Calculations on a freestanding NW (wire axis ∥ [2-1-10], D = 1.21 nm) of Ru [P6<sub>3</sub>/mmc, no. 194] (23-atom repeat unit) with PBEsol on rescaled r2SCAN geometries (remark: functionals differ widely on its moments; its moments gain little, and may vanish with more k-points) yield a maximum magnetic moment per atomic site of 0.00 Bohr magnetons.
With RPBE on rescaled r2SCAN geometries, we obtain for a freestanding NW (wire axis ∥ [10-10], D = 0.73 nm) of TaN [P-6m2, no. 187] (20 atoms per unit cell, composition Ta<sub>10</sub>N<sub>10</sub>) a maximum magnetic moment per atomic site of 0.33 Bohr magnetons, a lowest signed atom-resolved magnetic moment (positive along the largest moment) of -0.06 Bohr magnetons and a signed sum of atomic magnetic moments in the 20-atom cell of 1.00 Bohr magnetons.
Calculations on a free-standing 0.48 nm diameter [100] nanowire of Co [Fm-3m] (6 atoms per repeat) with RPBE on rescaled PBEsol geometries yield a maximum magnetic moment per atomic site of 1.91 Bohr magnetons, a lowest signed atom-resolved magnetic moment (positive along the largest moment) of 1.82 Bohr magnetons and a signed sum of atomic magnetic moments in the 6-atom cell of 11.28 Bohr magnetons.
With r2SCAN, we obtain for cleavage along the (111) plane of CoAl [Pm-3m, no. 221] (cleaved between atomic layers 0.81 Å apart, one surface Al-terminated and the other Co-terminated) (remark: r2SCAN probably overstates the clean faces' magnetism) a largest magnetic moment on any atom after rigid separation by 0.45 Å of 0.92 Bohr magnetons, a largest magnetic moment on any atom after rigid separation by 0.6 Å of 1.08 Bohr magnetons, a largest magnetic moment on any atom after rigid separation by 0.8 Å of 1.25 Bohr magnetons, a largest magnetic moment on any atom after rigid separation by 1.05 Å of 1.38 Bohr magnetons, a largest magnetic moment on any atom after rigid separation by 1.4 Å of 1.48 Bohr magnetons and a largest magnetic moment on any atom after rigid separation by 1.9 Å of 1.57 Bohr magnetons.
Calculations on a free-standing 0.67 nm thick (110) film of Rh [Fm-3m] (5 atomic layers, with 9.8 O atoms/nm² adsorbed in an ordered layer on the top face) with PBEsol on rescaled r2SCAN geometries (remark: functionals differ widely on its moments) yield a maximum magnetic moment per atomic site of 0.00 Bohr magnetons.
With PBEsol on rescaled r2SCAN geometries, we obtain for a freestanding NW (wire axis ∥ [111], D = 0.47 nm) of W [Im-3m, no. 229] (3-atom repeat unit) (remark: functionals differ widely on its moments) a maximum magnetic moment per atomic site of 0.00 Bohr magnetons.
With r2SCAN, we obtain for a freestanding NW (wire axis ∥ [2-1-10], D = 0.47 nm) of Pd<sub>2</sub>Si [P-62m, no. 189] (8 atoms per unit cell, composition Pd<sub>5</sub>Si<sub>3</sub>) (remark: partly reconstructed from the ideal cut; magnetic here, unlike the bulk, perhaps spuriously; functionals differ widely on its moments) a maximum magnetic moment per atomic site of 0.11 Bohr magnetons, a lowest signed atom-resolved magnetic moment (positive along the largest moment) of 0.03 Bohr magnetons and a signed sum of atomic magnetic moments in the 8-atom cell of 0.69 Bohr magnetons.
With RPBE on rescaled r2SCAN geometries, we obtain for a freestanding NW (wire axis ∥ [100], D = 0.78 nm) of CoSi [P2<sub>1</sub>3, no. 198] (20 atoms per unit cell, composition Co<sub>10</sub>Si<sub>10</sub>) (remark: functionals differ widely on its moments; another spin state competes) a maximum magnetic moment per atomic site of 0.77 Bohr magnetons, a lowest signed atom-resolved magnetic moment (positive along the largest moment) of -0.26 Bohr magnetons and a signed sum of atomic magnetic moments in the 20-atom cell of 1.59 Bohr magnetons.
With r2SCAN, we obtain for a free-standing 1.05 nm thick (110) film of RuAl [Pm-3m] (5 atomic layers, with 7.9 H atoms/nm² adsorbed in an ordered layer on the top face) (remark: magnetic here, unlike the bulk, perhaps spuriously; functionals differ widely on its moments) a maximum magnetic moment per atomic site of 0.41 Bohr magnetons, a lowest signed atom-resolved magnetic moment (positive along the largest moment) of -0.04 Bohr magnetons and a signed sum of atomic magnetic moments in the 11-atom cell of 0.46 Bohr magnetons.
With r2SCAN, we obtain for a free-standing 1.06 nm diameter [100] nanowire of Nb [Im-3m] (16 atoms per repeat) (remark: magnetic here, unlike the bulk, perhaps spuriously; another spin state competes) a maximum magnetic moment per atomic site of 0.09 Bohr magnetons, a lowest signed atom-resolved magnetic moment (positive along the largest moment) of -0.04 Bohr magnetons and a signed sum of atomic magnetic moments in the 16-atom cell of 0.56 Bohr magnetons.
With PBEsol on rescaled r2SCAN geometries, we obtain for a free-standing 0.68 nm thick (110) film of WSi2 [I4/mmm] (3 atomic layers, with 5.6 Cl atoms/nm² adsorbed in an ordered layer on the top face) a maximum magnetic moment per atomic site of 0.16 Bohr magnetons, a lowest signed atom-resolved magnetic moment (positive along the largest moment) of 0.00 Bohr magnetons and a signed sum of atomic magnetic moments in the 10-atom cell of 0.28 Bohr magnetons.
Calculations on a freestanding NW (wire axis ∥ [10-10], D = 0.83 nm) of WC [P-6m2, no. 187] (26 atoms per unit cell, composition W<sub>13</sub>C<sub>13</sub>) with PBEsol on rescaled r2SCAN geometries yield a maximum magnetic moment per atomic site of 0.08 Bohr magnetons, a lowest signed atom-resolved magnetic moment (positive along the largest moment) of -0.01 Bohr magnetons and a signed sum of atomic magnetic moments in the 26-atom cell of 0.25 Bohr magnetons.
With PBEsol on rescaled r2SCAN geometries, we obtain for a free-standing 1.09 nm thick (112) film of TaP [I41md] (10 atomic layers, unlike faces with the top one Ta-terminated) (remark: functionals differ widely on its moments) a maximum magnetic moment per atomic site of 0.00 Bohr magnetons.
Calculations on a free-standing 1.21 nm diameter [2-1-10] nanowire of MoP [P-6m2] (26 atoms per repeat, as Mo13P13) with r2SCAN (remark: magnetic here, unlike the bulk, perhaps spuriously; functionals differ widely on its moments) yield a maximum magnetic moment per atomic site of 0.83 Bohr magnetons, a lowest signed atom-resolved magnetic moment (positive along the largest moment) of -0.79 Bohr magnetons and a signed sum of atomic magnetic moments in the 26-atom cell of 3.11 Bohr magnetons.
With RPBE on rescaled r2SCAN geometries, we obtain for a freestanding NW (wire axis ∥ [100], D = 1.24 nm) of TaAs [I4<sub>1</sub>md, no. 109] (24 atoms per unit cell, composition Ta<sub>12</sub>As<sub>12</sub>) (remark: partly reconstructed from the ideal cut; its moments gain little, and may vanish with more k-points) a maximum magnetic moment per atomic site of 0.21 Bohr magnetons, a lowest signed atom-resolved magnetic moment (positive along the largest moment) of -0.17 Bohr magnetons and a signed sum of atomic magnetic moments in the 24-atom cell of 0.03 Bohr magnetons.
With RPBE on rescaled r2SCAN geometries, we obtain for an unsupported (001) film with a thickness of 0.32 nm, made of RhSi [Pnma, no. 62] (4 atomic layers thick, Si surface and Rh subsurface layers on each side, 0.93 Å apart before relaxation) (remark: the relaxation wasn't fully converged; functionals differ widely on its moments) a maximum magnetic moment per atomic site of 0.20 Bohr magnetons, a lowest signed atom-resolved magnetic moment (positive along the largest moment) of 0.07 Bohr magnetons and a signed sum of atomic magnetic moments in the 4-atom cell of 0.54 Bohr magnetons.
Calculations on an unsupported (10-10) film with a thickness of 1.19 nm, made of Os [P6<sub>3</sub>/mmc, no. 194] (10 atomic layers thick, outermost Os layer on each side 0.79 Å from the subsurface layer before relaxation) with RPBE on rescaled r2SCAN geometries (remark: functionals differ widely on its moments) yield a maximum magnetic moment per atomic site of 0.11 Bohr magnetons, a lowest signed atom-resolved magnetic moment (positive along the largest moment) of 0.00 Bohr magnetons and a signed sum of atomic magnetic moments in the 10-atom cell of 0.22 Bohr magnetons.
Calculations on a free-standing 0.48 nm diameter [0001] nanowire of VSi2 [P6222] (9 atoms per repeat, as V3Si6) with PBEsol on rescaled r2SCAN geometries (remark: partly reconstructed from the ideal cut; functionals differ widely on its moments) yield a maximum magnetic moment per atomic site of 0.05 Bohr magnetons, a lowest signed atom-resolved magnetic moment (positive along the largest moment) of 0.00 Bohr magnetons and a signed sum of atomic magnetic moments in the 9-atom cell of 0.12 Bohr magnetons.
With r2SCAN, we obtain for a freestanding NW (wire axis ∥ [110], D = 0.43 nm) of NbAs [I4<sub>1</sub>md, no. 109] (4 atoms per unit cell, composition Nb<sub>2</sub>As<sub>2</sub>) (remark: magnetic here, unlike the bulk, perhaps spuriously) a maximum magnetic moment per atomic site of 1.24 Bohr magnetons, a lowest signed atom-resolved magnetic moment (positive along the largest moment) of -0.82 Bohr magnetons and a signed sum of atomic magnetic moments in the 4-atom cell of 0.40 Bohr magnetons.
Calculations on an unsupported (100) film with a thickness of 3.14 nm, made of IrAl [Pm-3m, no. 221] (atomic layers: 21, termination: Al on both faces) with r2SCAN (remark: magnetic here, unlike the bulk, perhaps spuriously) yield a maximum magnetic moment per atomic site of 0.20 Bohr magnetons, a lowest signed atom-resolved magnetic moment (positive along the largest moment) of 0.00 Bohr magnetons and a signed sum of atomic magnetic moments in the 21-atom cell of 0.86 Bohr magnetons.
Calculations on cleavage along the (100) plane of RhAl [Pm-3m, no. 221] (cleaved between atomic layers 1.49 Å apart, one surface Al-terminated and the other Rh-terminated) with r2SCAN (remark: r2SCAN probably overstates the clean faces' magnetism) yield a largest magnetic moment on any atom after rigid separation by 3.6 Å of 0.20 Bohr magnetons and a maximum local magnetic moment at large rigid separation of 0.24 Bohr magnetons.
With PBEsol on rescaled r2SCAN geometries, we obtain for a freestanding NW (wire axis ∥ [100], D = 0.99 nm) of NbP [I4<sub>1</sub>md, no. 109] (16 atoms per unit cell, composition Nb<sub>8</sub>P<sub>8</sub>) a maximum magnetic moment per atomic site of 0.40 Bohr magnetons, a lowest signed atom-resolved magnetic moment (positive along the largest moment) of -0.04 Bohr magnetons and a signed sum of atomic magnetic moments in the 16-atom cell of 0.47 Bohr magnetons.
With RPBE on rescaled r2SCAN geometries, we obtain for a free-standing 0.6 nm diameter [111] nanowire of Mo3Al [Pm-3n] (16 atoms per repeat, as Al4Mo12) (remark: functionals differ widely on its moments; its moments gain little, and may vanish with more k-points) a maximum magnetic moment per atomic site of 0.12 Bohr magnetons, a lowest signed atom-resolved magnetic moment (positive along the largest moment) of 0.00 Bohr magnetons and a signed sum of atomic magnetic moments in the 16-atom cell of 0.47 Bohr magnetons.
Calculations on (10-10) cleavage with H occupying interstitial sites on the fracture plane in AlN [P6<sub>3</sub>mc, no. 186] (wurtzite, 6.47 H atoms/nm² (1 per primitive surface cell), charge-neutral supercell, cleaved across an interlayer spacing of 1.79 Å, both faces terminated by Al and N) with r2SCAN yield a maximum local magnetic moment at large rigid separation of 0.31 Bohr magnetons.